| crystal | space group | system | functional | remark | result |
|---|---|---|---|---|---|
| RhAu₈ | I4/mmm | under uniaxial strain of -1.5% in the [001] direction | PET-OMat-S (machine-learned potential) | - | energy relative to the unstrained cell 0.272 meV/atom; uniaxial stress, positive in tension -0.313 GPa |
| VRh | Cmmm | -2.25% [010] uniaxial strain, lateral dimensions fixed | MACE-MPA-0 (machine-learned potential) | - | energy relative to the unstrained cell 8.530 meV/atom; uniaxial stress, positive in tension -9.279 GPa |
| MgHg₅S₂Te₄ | P3m1 | under biaxial strain of +2.4% in the (0001) plane | r2SCAN | - | energy relative to the unstrained cell 8.298 meV/atom; mean in-plane stress, positive in tension 1.710 GPa |
| Pb₃Mg₂Se₅ | R3̄m | under biaxial strain of +1% in the (112̄0) plane | PBEsol | - | energy relative to the unstrained cell 1.476 meV/atom; mean in-plane stress, positive in tension 0.966 GPa |
| SmScSi | I4/mmm | under biaxial strain of +1.2% in the (100) plane | SevenNet-l3i5 (machine-learned potential) | - | energy relative to the unstrained cell 1.939 meV/atom; mean in-plane stress, positive in tension 1.072 GPa |
| zircon gadolinium orthovanadate | - | biaxially strained by +1.5% in the (100) plane, cell otherwise fixed | PET-OMat-S (machine-learned potential) | - | energy relative to the unstrained cell 6.040 meV/atom; mean in-plane stress, positive in tension 4.365 GPa |
| Pb₄SnSe₂Te₃ | R3̄m | under biaxial strain of +1.5% in the (0001) plane | r2SCAN | - | energy relative to the unstrained cell 2.932 meV/atom; mean in-plane stress, positive in tension 0.972 GPa |
| PdCu4 | P42/m | -2.4% biaxial strain in the (001) plane | PET-MAD-S 1.6 (machine-learned potential) | - | energy relative to the unstrained cell 6.353 meV/atom; mean in-plane stress, positive in tension -3.893 GPa |
| antiperovskite Ca₃SnO | - | under uniaxial strain of +0.75% in the [111] direction | r2SCAN | - | energy relative to the unstrained cell 0.428 meV/atom; uniaxial stress, positive in tension 0.942 GPa |
| γ-indium(II) selenide | R3m | under biaxial strain of -2.4% in the (101̄0) plane | r²SCAN+D3(BJ) | - | energy relative to the unstrained cell 6.269 meV/atom; mean in-plane stress, positive in tension -1.459 GPa |
| Ti₃AlN | Pm3̄m | under biaxial strain of +3% in the (111) plane | PET-OMAD-S (machine-learned potential) | - | energy relative to the unstrained cell 16.57 meV/atom; mean in-plane stress, positive in tension 6.483 GPa |
| TiSeS₄ | P2/m | under biaxial strain of -2.4% in the (100) plane | PET-OMAD-S+D3(BJ) (machine-learned potential) | - | energy relative to the unstrained cell 10.88 meV/atom; mean in-plane stress, positive in tension -4.123 GPa |
| PbBi₂S₄ | R3̄m | under biaxial strain of -1% in the (0001) plane | rev-vdW-DF2 | - | energy relative to the unstrained cell 1.583 meV/atom; mean in-plane stress, positive in tension -0.933 GPa |
| Zr₂TiPd₂Ni₂As₄ | Pm | under biaxial strain of -3% in the (001) plane | PBEsol | - | energy relative to the unstrained cell 24.65 meV/atom; mean in-plane stress, positive in tension -8.336 GPa |
| Pt₃Cu₄ | R3m | under biaxial strain of -1% in the (0001) plane | PET-OMat-S (machine-learned potential) | - | energy relative to the unstrained cell 3.004 meV/atom; mean in-plane stress, positive in tension -3.624 GPa |
| Mg2TiSiN4 | Pmn21 | +1.5% biaxial strain in the (001) plane | r2SCAN | - | energy relative to the unstrained cell 4.414 meV/atom; mean in-plane stress, positive in tension 4.148 GPa |
| orthorhombic caesium lead bromide | - | under uniaxial strain of -2.4% in the [010] direction | MACE-MPA-0 (machine-learned potential) | - | energy relative to the unstrained cell 1.336 meV/atom; uniaxial stress, positive in tension -0.431 GPa |
| In4AlN4As | R3m | +2.4% uniaxial strain along [0001], other dimensions held | r2SCAN | doubtful | energy relative to the unstrained cell 6.637 meV/atom |
| Pt₄CuZn₃ | I4/mmm | biaxially strained by +3% in the (110) plane, cell otherwise fixed | r2SCAN | doubtful | energy relative to the unstrained cell 32.40 meV/atom |
| scheelite calcium wolframate | - | [110], [001] shear strain component = +4.5% | PET-OMat-S+D3(BJ) (machine-learned potential) | - | energy relative to the unstrained cell 1.919 meV/atom; shear stress 1.010 GPa |
| CuAu-type copper indium disulfide | - | under uniaxial strain of +1% in the [110] direction | rMS-RPBEl | - | energy relative to the unstrained cell 0.201 meV/atom; uniaxial stress, positive in tension 0.454 GPa |
| EuAu | Cmcm | +0.8% biaxial strain in the (001) plane | PET-OMat-S (machine-learned potential) | - | energy relative to the unstrained cell 0.544 meV/atom; mean in-plane stress, positive in tension 0.386 GPa |
| Zr₄Pd₄In₂BiSb | I4̄ | under biaxial strain of +1% in the (001) plane | PBEsol | - | energy relative to the unstrained cell 2.458 meV/atom; mean in-plane stress, positive in tension 1.858 GPa |
| In₃GaSe₄ | P3m1 | under uniaxial strain of -1.6% in the [112̄0] direction | PET-OMat-S+D3(BJ) (machine-learned potential) | - | energy relative to the unstrained cell 1.360 meV/atom; uniaxial stress, positive in tension -0.988 GPa |